Simulation summary

## Rh2Ni5Al7 [P2/m, #10], neutral antisite Al on the Ni sublattice (Al_Ni) (site 2 of 3), 28-atom cell, from the pure elements
HSE06 results
remark: doubtful: it includes the strain energy of another functional's geometry
E_form: 1.6 eV

## LaCu7O12 [Im-3, #204], neutral O self-interstitial (O_i), 40-atom cell, from the pure elements
SOGGA11 results
remark: doubtful: it includes the strain energy of another functional's geometry
E_form: 3.4 eV

## Ba2TaRuO6 [P4/mmm, #123], neutral H at an interstitial site (H_i), 30-atom cell, from the pure elements
HSE06 results
remark: doubtful: it includes the strain energy of another functional's geometry
E_form: 0.2 eV

## Sc5S7 [C2/m, #12], neutral missing S atom (V_S) (site 2 of 4), 36-atom cell, Sc-rich
r²SCAN results
E_form: 0.6 eV

## YRhAu2 [P4/mmm, #123], neutral B at an interstitial site (B_i), 32-atom cell, from the pure elements
PET-MAD-S 1.6 (machine-learned potential) results
E_form: 0.0 eV

## Y2AgAl8 [P4/mmm, #123], neutral antisite Ag on the Al sublattice (Ag_Al) (site 3 of 3), 33-atom cell, from the pure elements
mBEEF results
remark: doubtful: it includes the strain energy of another functional's geometry
E_form: -0.4 eV

## ZrTaNb4N6 [P3m1, #156], neutral antisite Ta on the Zr sublattice (Ta_Zr), 48-atom cell, from the pure elements
GGA-PBEsol results
E_form: 1.3 eV

## Y4AlCl5 [P-1, #2], neutral missing Cl atom (V_Cl) (site 3 of 3), 30-atom cell, from the pure elements
HSE06 results
remark: doubtful: it includes the strain energy of another functional's geometry
E_form: 4.4 eV

## Co2Ag3Cu2 [Cm, #8], neutral antisite Ag on the Co sublattice (Ag_Co) (next to 5 Ag, 2 Co and 5 Cu), 35-atom cell, from the pure elements
MACE-MPA-0 (machine-learned potential) results
E_form: -0.7 eV

## Ca2BiSbO6 [R3], neutral Ca-on-Sb antisite, 40-atom cell, from the pure elements
optB86b-vdW results
remark: doubtful: it includes the strain energy of another functional's geometry
E_form: 0.2 eV

## LaCoAs2 [I4/mmm, #139], neutral missing Co atom (V_Co), 32-atom cell, from the pure elements
GGA-PBEsol results
remark: doubtful: it relaxed to a cell whose proportions differ from the given one's by over 8%
E_form: 0.7 eV

## Fe2Pt3Al [Cmmm, #65], neutral antisite Al on the Fe sublattice (Al_Fe) (site 1 of 3), 36-atom cell, from the pure elements
GGA-PBEsol results
E_form: -1.9 eV

## SnSi2Ge3 [Pmm2, #25], neutral antisite Ge on the Sn sublattice (Ge_Sn) (site 1 of 2), 24-atom cell, from the pure elements
GGA-PBEsol results
E_form: -0.3 eV

## BaMnCO3F2 [P6_3/m, #176], neutral missing Mn atom (V_Mn), 48-atom cell, from the pure elements
GAM results
remark: doubtful: it includes the strain energy of another functional's geometry
E_form: 3.9 eV

## Cu2Al5 [R-3m, #166], neutral antisite Al on the Cu sublattice (Al_Cu), 49-atom cell, Al-rich
rev-vdW-DF2 results
remark: doubtful: it includes the strain energy of another functional's geometry
E_form: 0.1 eV

## In2GaAl5N8 [Cm], neutral Ga-on-In antisite (site 1 of 2), 32-atom cell, from the pure elements
r²SCAN results
E_form: -1.4 eV

## TaW3S7Te [P3m1, #156], neutral missing S atom (V_S) (site 7 of 7), 36-atom cell, from the pure elements
rVV10 results
E_form: 3.0 eV

## PdZn3 [I4/mmm, #139], neutral antisite Zn on the Pd sublattice (Zn_Pd), 36-atom cell, Zn-rich
MACE-MPA-0 (machine-learned potential) results
E_form: 0.1 eV

## BaSn4Sb2 [R-3m, #166], neutral missing Sn atom (V_Sn) (10-fold site), 28-atom cell, from the pure elements
PET-OMat-S (machine-learned potential) results
E_form: 0.0 eV

## In4GaN5 [R3m, #160], neutral F at an interstitial site (F_i), 30-atom cell, from the pure elements
LDA results
remark: doubtful: it includes the strain energy of another functional's geometry
E_form: -1.4 eV

## CsCu2Cl2I [P2_1/m, #11], neutral Cl self-interstitial (Cl_i), 24-atom cell, from the pure elements
r2SCAN+D3(BJ) results
remark: doubtful: it includes the strain energy of another functional's geometry
E_form: -0.2 eV

## CaCu6As2 [P4/mmm, #123], neutral missing As atom (V_As), 36-atom cell, from the pure elements
MACE-MPA-0 (machine-learned potential) results
E_form: 1.2 eV

## NbWMo2Se8 [Imm2, #44], neutral missing Se atom (V_Se) (site 2 of 4), 24-atom cell, from the pure elements
rVV10 results
remark: doubtful: the cell may not be fully relaxed
E_form: 3.0 eV

## Pd15CuIn4 [P4/mmm, #123], neutral N at an interstitial site (N_i), 40-atom cell, from the pure elements
OFR2 results
remark: doubtful: it includes the strain energy of another functional's geometry
E_form: 1.1 eV

## Ir7In [Fm-3m, #225], neutral missing Ir atom (V_Ir) (next to 2 In and 10 Ir), 32-atom cell, Ir-rich
r²SCAN results
E_form: 1.4 eV

## Ti4Pt4GeSi3 [R3m, #160], neutral missing Ti atom (V_Ti) (site 4 of 4), 36-atom cell, from the pure elements
SevenNet-0+D3(BJ) (machine-learned potential) results
E_form: 2.2 eV

## Ba2Sr2Pd [P4/mmm], neutral H interstitial, 30-atom cell, from the pure elements
HSE06 results
remark: doubtful: it includes the strain energy of another functional's geometry
E_form: -0.5 eV

## SrTi2O5 [C2, #5], neutral missing Ti atom (V_Ti) (site 3 of 3), 48-atom cell, from the pure elements
GGA-PBEsol results
E_form: 14.0 eV

## Li5CuO4 [C2/m, #12], neutral missing Li atom (V_Li) (site 2 of 3), 40-atom cell, from the pure elements
r²SCAN results
E_form: 4.1 eV

## AgCuNiSn [R-3m, #166], neutral missing Sn atom (V_Sn) (next to 2 Cu and 6 Ni), 32-atom cell, from the pure elements
GGA-PBEsol results
E_form: 1.3 eV

## LaScNi10 [Pmmm, #47], neutral missing Ni atom (V_Ni) (site 5 of 5), 24-atom cell, from the pure elements
r²SCAN results
E_form: 1.7 eV

## V2W3N5 [P-6m2], neutral V vacancy, 40-atom cell, from the pure elements
WC results
remark: doubtful: it includes the strain energy of another functional's geometry
E_form: 3.6 eV